| formula | space group | system | theory | remark | result |
|---|---|---|---|---|---|
| ordered Ga0.5Al1.5O3 | Cm | - | PBEsol | - | cell parameter a 11.96 angstrom; lattice parameter b 2.958 angstrom; length of lattice vector c 5.678 angstrom |
| KSbSe2 | P2/c | - | rev-vdW-DF2 | - | electron effective mass m* 0.38 m_e |
| TaVC2 | P4/mmm | (110)-oriented surface, d_slab = 6.5 Å | PET-OMAD-S (machine-learned potential) | - | surface energy 1.5 J m-2 |
| TaMoS3Se | P3m1 | neutral Va_Ta, pure-element reservoirs, 24-atom supercell | rev-vdW-DF2 | - | E_form 5.4 eV |
| ordered Hg0.5Zn0.5SO4 | Pm | - | HSE06 | - | calculated VBM–CBM gap 4.1 eV |
| ordered ZnSe0.5S0.5 | P3m1 | Fe_Zn (next to 3 S and 1 Se), 1 out of 16 | r²SCAN | - | cell parameter a 3.904 angstrom; length of lattice vector c 12.82 angstrom; average of the 4 shortest interatomic distances from the doping site 2.387 angstrom; relative change in volume per atom 0.061 % |
| ordered AlP0.5As0.5 | Pmn2_1 | (100)-oriented surface, d_slab = 3.9 Å | HSEsol | - | calculated VBM–CBM gap 2.8 eV |
| 2H-SiC | P6_3mc | neutral H_i, 48 atoms/cell | vdW-DF-C09 | - | net μ_spin per cell 1 μ_B; max. atomic spin moment ms 0.414 μ_B |
| Ba2CaWO6 | I4/m | - | PBEsol | - | single-crystal elastic constant C44 21.11 GPa; Poisson's ratio νH in the Hill approximation 0.341; polycrystalline longitudinal sound velocity 5.170 km s⁻¹; aggregate shear-wave velocity VS 2.538 km s⁻¹; θD from the mean sound velocity 347.6 K |
| TaC | P6_3mc | neutral Va_Ta (site 2 of 2), 32 atoms/cell | PBE | - | average outward breathing displacement of the defect's nearest neighbours 0.222 angstrom; largest displacement of a host atom 0.665 angstrom |
| Sc2AlN3 | P-3m1 | neutral Sc-on-Al antisite, 24-atom cell, from the pure elements | LDA | doubtful: it includes the strain energy of another functional's geometry | E_form -1.4 eV |
| hexagonal Pt2Si | - | - | LDA | - | near-Fermi-level density of states (DOS, window half-width ≈ 0.2 eV) 0.203 states/eV per atom |